r2SCAN+rVV10 gives the (100) surface plane of ReFeSr$_{2}$O$_{6}$ (space group I4/m, no. 87) (t$_{film}$ = 11.0 Å) (remark: doubtful) a largest local magnetic moment (spin contribution) of 3.665 μ_B.
MACE-MPA-0 (machine-learned potential) predicts that a neutral Se vacancy in RbFeSe2 (space group C2/c) (32-atom cell, from the pure elements) has an energy of formation of 1.67 eV.
HISS gives the (010) surface plane of ZnMg$_{2}$O$_{3}$ (space group Ama2, no. 40) (t$_{film}$ = 11.9 Å) a theoretical electronic band gap of 4.53 eV.
HISS gives Te$_\text{Bi}^{0}$ in a sheet of SiBiTe$_{3}$ (30-atom supercell) an ionization potential of 4.54 eV.
HSE06 gives a neutral Sr vacancy (site 2 of 2) in Sr2NiCu (space group R3m) (28-atom cell, from the pure elements) (remark: doubtful: it includes the strain energy of another functional's geometry) an energy of formation of 1.95 eV.
PBEsol+SOC predicts that the (110) surface of MnFe2Ge (space group F-43m) (4.0 Å film) has a theoretical electronic band gap of 0.00 eV.
HSE06 gives the (110) surface plane of Ru$_{3}$Ta$_{5}$ (space group P4/mmm, no. 123) (t$_{film}$ = 4.5 Å) (remark: doubtful: it includes the strain energy of another functional's geometry) a surface energy σ of 2.61 J m⁻².
LDA predicts that a sheet of ZrTi2Sn2Se10 (space group C2/m) (1 layer) has an ionization potential of 5.73 eV.
LDA predicts that K2InGaTe4 (space group I-4) (remark: doubtful: it relaxed to a cell whose proportions differ from the given one's by over 8%) has a volume per atom of 35.3 Å³/atom.
PBEsol gives V$_\text{Ca}^{0}$ in CaGeP$_{2}$O$_{8}$ (space group C2/c, no. 15) (48-atom supercell) (remark: doubtful: the cell isn't fully relaxed) a theoretical max. energy gap near E$_{F}$ of 4.265 eV and a theoretical highest occupied to lowest unoccupied eigenvalue gap of 0.000 eV.
HSE06 predicts that HPN$_{2}$ (space group P2$_{1}$2$_{1}$2$_{1}$, no. 19) has a theoretical max. energy gap near E$_{F}$ of 6.394 eV and a theoretical highest occupied to lowest unoccupied eigenvalue gap of 6.394 eV.
r²SCAN gives a (100)-cut slab of Ta$_{2}$Zr$_{3}$C$_{5}$ (~14 Å thick ({211} of the parent cubic lattice), outermost Ta replaced by Cr) a work function of 5.09 eV.
vdW-DF-C09 gives Ru$_\text{Rh}$ in Rh (space group Fm$\bar{3}$m, no. 225) (1/27 substitution) (remark: doubtful: it includes the strain energy of another functional's geometry) a substitution energy E$_{sub}$ of -0.04 eV.
MACE-MPA-0 (machine-learned potential) gives Ti$_{3}$Sc$_{5}$N$_{8}$ (space group R$\bar{3}$m, no. 166) a ΔH$_{f}$ of -1.90 eV/atom.
PBEsol predicts that V$_\text{F}^{0}$ (site 3 of 6) in Zr$_{2}$CuNaF$_{11}$ (space group P$\bar{1}$, no. 2) (30-atom supercell) has a total spin magnetic moment of the cell of 1 μ_B and a largest local magnetic moment (spin contribution) of 0.466 μ_B.
PBEsol+SOC predicts that the (100) surface plane of Ni$_{2}$Co$_{7}$Ir (space group C2/m, no. 12) (t$_{film}$ = 6.2 Å) has a theoretical electronic band gap of 0.00 eV.
r²SCAN gives V$_\text{W}^{0}$ in WTi$_{3}$ (space group Cmcm, no. 63) (W-rich case, periodic cell with 32 atoms) an energy of formation of 1.36 eV.
r²SCAN predicts that Hf$_\text{Au}$ in α-AuTi (1/16 substitution) has an a-axis lattice constant of 3.345 Å, a unit-cell edge length c of 6.069 Å, an avg. dopant–NN distance (14 neighbors) of 3.020 Å and a relative change in volume per atom of 0.863 %.
PBEsol predicts that a (101) film of Sc5Cu4Al (about 13 Å thick ({510} on the underlying cubic axes)) has a near-Fermi-level density of states (DOS, window half-width ≈ 0.2 eV) of 0.835 states/eV per atom.
HSE06 gives Ta$_\text{Y}$ in tetragonal YSi$_{2}$ (x_Ta = 25%) a near-Fermi-level density of states (DOS, window half-width ≈ 0.4 eV) of 0.299 states/eV per atom.
optPBE-vdW gives A15 AuTa$_{3}$ a near-Fermi-level density of states (DOS, window half-width ≈ 0.4 eV) of 1.138 states/eV per atom.
PBEsol gives ZnAuLa$_{2}$Si$_{2}$ (space group P$\bar{6}$m2, no. 187) a ΔH$_{f}$ of -0.75 eV/atom.
HSE06 gives the (100) surface plane of SnTi$_{3}$ (space group I4/mmm, no. 139) (t$_{film}$ = 8.0 Å) (remark: doubtful: it includes the strain energy of another functional's geometry) a surface energy σ of 1.77 J m⁻².
PET-OMat-S (machine-learned potential) gives V$_\text{Cu}^{0}$ (10-fold site) in CuMgAs (space group P3m1, no. 156) (54 atoms per supercell, pure elements as reference) an energy of formation of -0.11 eV.